Computed values

hydrogen interstitial near the interface between orthorhombic HfO2(100) and amorphous Al2O3, 3.6 Å from interface 1 in a-Al2O3, bonded to 1 O for q = +1 and to 2 Al for q = -1
functional: r2SCAN
remark: one site in one model; includes a wider rearrangement of the stack; the same calculation in HSE06 missed its lab check
ε(+1/-1) − E_VBM (orthorhombic HfO2): 3.14 eV

a-InZnO (In:Zn = 5:1), O atom (of a hydroxyl; neighbours In at 2.17 Å (which has 6 O), In at 2.25 Å (6 O), In at 2.25 Å (5 O); H at 0.987 Å; 0.99 Å from the defect) at interstitial H (charge +1; as a hydroxyl; nearest metals In at 2.6 Å, In at 2.7 Å, In at 2.7 Å, In at 2.8 Å and In at 2.8 Å)
functional: r2SCAN
remark: not checked against measurements; a learned potential made the glass; without the cell's charged background, about 0.2 eV higher per unit of positive charge; with the core hole its sign may differ
O 1s binding energy shift without final-state effects, relative to the O average in the defect-free film: 0.85 eV
O 1s BE shift (initial state only, same atom, defective minus pristine): 1.47 eV

SrF2 (Fm-3m), fluorite-type structure, in tension along [110], other stresses relaxed
functional: r2SCAN
remark: past the first instability in r2SCAN
smallest Christoffel matrix eigenvalue ρv² over all directions at 15% tensile strain: 7.2 GPa
smallest Christoffel matrix eigenvalue ρv² over all directions at 17.5% tensile strain: 0.2 GPa
smallest Christoffel matrix eigenvalue ρv² over all directions at 20% tensile strain: -6.7 GPa

loss of cyclo[C(CH2)CHCHCHCH] from adsorbed Ir(cyclo[C(CH2)CHCHCHCH]), leaving adsorbed Ir and adsorbed cyclo[C(CH2)CHCHCHCH], on iridium(211) covered beforehand with 3.7 O per nm², 1.09 nm² surface supercell
functional: RPBE//rev-vdW-DF2
remark: the barrier may be far too high, as the path may not begin at the reactant's lowest pose; the layer rearranges into a higher form than its reference, and a lower one may exist; the clean surface was searched harder than the layer; DFT didn't follow the whole path; it binds differently on the clean surface
ΔEa,app (covered − clean), with gas-phase reference states: 1.76 eV

a Ge dangling bond (backed by two Ge and one Si) with added SH near the interface of SiO2 on relaxed Si0.25Ge0.75(001), 0.5 Å into the Si0.25Ge0.75 from interface 2
functional: HSE06
remark: one site in one model; its depth differs with its charge
total spin magnetisation in charge state 0: 0.00 μ_B

the reaction MoH2Cp2* → MoHCp2* + H* on Mo/N-terminated β-Mo2N(001)
functional: harmonic transition-state theory on RPBE//rev-vdW-DF2
remark: an adsorbate's ring lies on the surface, and has nearly left its metal; it probably has a faster way to split
log10 of the rate constant of the forward reaction in s⁻¹ at 200 °C: 8.3
log10 of the rate constant of the forward reaction in s⁻¹ at 300 °C: 9.2
log10 of the rate constant of the forward reaction in s⁻¹ at 400 °C: 9.8
log10 kb (s⁻¹ per site, unit coverages) at 300 °C: 10.9

Mo (Im-3m, #229), substrate-free layer, 1.18 nm thick, parallel to the (111) plane, 13 atomic planes, ordered array of 5.8 N adatoms per nm² on the upper surface, at 300 K, current flow in the [1-21] direction
functional: r2SCAN
remark: not checked against measurements
ballistic electrical conductance per unit width with a rigid -0.2 eV shift of the Fermi level: 8.46 G₀/nm
ballistic electrical conductance per unit width with a rigid -0.1 eV shift of the Fermi level: 7.94 G₀/nm
ballistic electrical conductance per unit width with a rigid +0.1 eV shift of the Fermi level: 5.66 G₀/nm
ballistic electrical conductance per unit width with a rigid +0.2 eV shift of the Fermi level: 5.65 G₀/nm

polar orthorhombic (Pca21) ZrO2 with Sc on 6.25% of the cation sites and W on 3.12% of the cation sites, stress-free, one quasi-random Zr29Sc2WO64 cell, uniform polarization reversal with the polar and spacer layers swapping roles
functional: HSE06 on r²SCAN+rVV10 geometries
remark: not checked against measurements; the band's highest image may be no saddle; may be too low, as this method's own top may lie elsewhere; another path to the same state is lower
energy barrier to polarisation reversal, ΔEb: 25.1 meV per formula unit

fluorinated anatase TiO2(101), with 5.2 terminal F and 5.2 bridging F per nm², O atom (bonded to C, and to Ti of the surface) of intact adsorbed HCOOH, coverage 0.86 per nm²
functional: r²SCAN ΔSCF on r²SCAN+rVV10 geometries
remark: its lab check passed, but had no case like this
O 1s core-level binding energy (CLBE, from the surface's pre-adsorption vacuum level, aligned to one measured peak): 539.41 eV
O 1s binding energy shift relative to the substrate peak: 2.07 eV
O 1s BE shift from the substrate line (initial-state part only): 0.27 eV
screening component of the substrate-referenced oxygen 1s binding-energy shift: 1.80 eV

In-O bond breaking by F⁻(aq) in In2O3 modeled as an In(OH)F(H2O)-OIn(OH)2(H2O) cluster, 3 additional explicit waters, etchant concentration 1 mol/L, via initial coordination of the entering group to the metal
functional: ωB97M-V/C-PCM//B3LYP-D4
remark: this method missed its lab check; the change with temperature is unreliable; the metal has fewer neighbors than in many solids, so may react far more easily than its film; the metal may hold too few waters; ωB97M-V's barriers on metals are below measured ones; forms with a further bridge, which can be much lower, were left out
per-bond log10 TST rate (rate in s⁻¹) for 1 M etchant at T = 80 °C: 6.9

Ru (P6_3/mmc, #194), random distribution of Mn on the Ru sublattice, 3.1 per 100 host sites, ferromagnetic initial configuration
functional: PBEsol
density of states at the Fermi level: 0.88 states/(eV atom)

clean W(110), N atom (bonded to 3 C, and to W of the surface) of intact adsorbed NEt3, θ = 0.88 nm⁻²
functional: r²SCAN ΔSCF on r²SCAN+rVV10 geometries
remark: its lab check passed, but had no case like this
binding energy of the N 1s photoemission line (zero at the Fermi level, calibrated using one measured line): 400.04 eV